Pb2SnTiO6 (P4/mmm) was studied in PBEsol (remark: doubtful), where its effective mass of electrons equals 0.70 mₑ.
Within GLLB-SC, Sn3SiO8 (C2/m) is found to have an effective mass of electrons of 0.29 mₑ.